First-principles data

With r²SCAN-D4//ωB97X-D3(BJ), we obtain for gaseous SbCl3(SMe2) (name: trichloro(dimethyl sulfide)antimony) (remark: not checked against measurements) a VIE of 8.63 eV, an adiabatic ionisation potential (AIP) for forming the cation as weakly bound fragments of 8.15 eV, a VEA of 0.31 eV, an EA_ad of 1.73 eV and an E(neutral) − E(anion) at the anion's equilibrium geometry of 3.24 eV. Calculations on gaseous Ti(GeH3)Cl3 (name: trichloro(germyl)titanium) with CCSD(T)//ωB97X-D3(BJ) (remark: not checked against measurements) yield a VIE of 9.67 eV, an adiabatic ionization potential with rearrangement of the cation of 8.30 eV, a VEA of 2.08 eV, an EA_ad of 2.63 eV and an E(neutral) − E(anion) at the anion's equilibrium geometry of 3.04 eV. Calculations on gaseous CrO2(NMe2)2 (name: bis(dimethylamido)dioxochromium) with ωB97M-V//ωB97X-D3(BJ) (remark: not checked against measurements; the double hybrid and the other functionals disagree; spin-contaminated) yield a VIE of 7.85 eV and an IP_ad of 7.48 eV. Calculations on gaseous SeMe(NiPr2) (name: (diisopropylamido)(methyl)selenium) with r²SCAN-D4//ωB97X-D3(BJ) (remark: not checked against measurements) yield a VIE of 7.54 eV, an adiabatic electron affinity (optimised anion fragmented but still loosely held together) of 0.41 eV and an anion vertical detachment energy (anion consists of loosely bound fragments) of 2.08 eV. Calculations on gaseous MoCl5(NH2) (name: amidopentachloromolybdenum) with CCSD(T)//ωB97X-D3(BJ) (remark: not checked against measurements; spin-contaminated) yield a VIE of 10.55 eV. With CCSD(T)//ωB97X-D3(BJ), we obtain for gaseous Nb(NtBu)(OH) (name: (tert-butylimido)(hydroxo)niobium) (remark: not checked against measurements; a ground state's spin is unsure) a VIE of 6.46 eV, an IP_ad of 6.22 eV, an EA_ad of 0.90 eV and an E(neutral) − E(anion) at the anion's equilibrium geometry of 1.11 eV. With ωB97M-V//ωB97X-D3(BJ), we obtain for gaseous Te(NH2)(NHtBu) (name: amido(tert-butylamido)tellurium) (remark: not checked against measurements) a VIE of 8.01 eV, an EA_ad of 0.23 eV and an E(neutral) − E(anion) at the anion's equilibrium geometry of 1.65 eV. With PBE0-D3(BJ)//ωB97X-D3(BJ), we obtain for gaseous GeMe3(dmp) (name: (3-dimethylaminopropyl)trimethylgermane) (remark: not checked against measurements) a VIE of 8.02 eV and an adiabatic ionization potential with rearrangement of the cation of 7.16 eV. With PBE0-D3(BJ)//ωB97X-D3(BJ), we obtain for gaseous IrCp(NCMe) (name: (acetonitrile)(cyclopentadienyl)iridium) (remark: not checked against measurements) a VIE of 7.62 eV, an adiabatic ionization potential with rearrangement of the cation of 6.88 eV, a VEA of 0.22 eV and an E(neutral) − E(anion) at the anion's equilibrium geometry of 0.83 eV. Calculations on gaseous LaCl3(NCMe) (name: (acetonitrile)trichlorolanthanum) with CCSD(T)//ωB97X-D3(BJ) (remark: not checked against measurements) yield a VIE of 10.57 eV, an IP_ad of 9.48 eV and a VEA of 0.37 eV. Calculations on gaseous CoBr3 (name: cobalt tribromide) with r²SCAN-D4//ωB97X-D3(BJ) (remark: not checked against measurements; this method's vertical and adiabatic electronic energies are in an impossible order, so at least one is poor) yield a VIE of 10.08 eV and an adiabatic ionization potential with rearrangement of the cation of 10.41 eV. Calculations on gaseous Fe(CO)4(PMe3) (name: tetracarbonyl(trimethylphosphine)iron) with ωB97M-V//ωB97X-D3(BJ) (remark: not checked against measurements; the double hybrid and the other functionals disagree) yield a VIE of 7.34 eV, an IP_ad of 6.49 eV and an adiabatic electron affinity (optimised anion fragmented but still loosely held together) of 0.36 eV. With PBE0-D3(BJ)//ωB97X-D3(BJ), we obtain for gaseous MnCp(CO)(NH3) (name: ammine(carbonyl)(cyclopentadienyl)manganese) (remark: not checked against measurements; a ground state's spin is unsure) a VIE of 5.90 eV, an IP_ad of 5.37 eV and an adiabatic electron affinity (optimised anion fragmented but still loosely held together) of 0.46 eV. Calculations on gaseous LaCl3(py) (name: trichloro(pyridine)lanthanum) with PBE0-D3(BJ)//ωB97X-D3(BJ) (remark: not checked against measurements) yield a VIE of 9.88 eV, an IP_ad of 9.19 eV, a VEA of 0.96 eV, an EA_ad of 1.52 eV and an E(neutral) − E(anion) at the anion's equilibrium geometry of 1.91 eV. With CCSD(T)//ωB97X-D3(BJ), we obtain for gaseous ScH(iPr)2 (name: hydridodiisopropylscandium) (remark: not checked against measurements) a VIE of 7.70 eV, an IP_ad of 7.08 eV, an adiabatic EA (anion rearranges during geometry optimization) of 0.51 eV and a vertical detachment energy (VDE) of the structurally rearranged anion of 0.89 eV. Calculations on gaseous Sc(OAc)3 (name: tris(acetato)scandium) with ωB97M-V//ωB97X-D3(BJ) (remark: not checked against measurements) yield a VIE of 10.84 eV and an adiabatic ionization potential with rearrangement of the cation of 9.67 eV.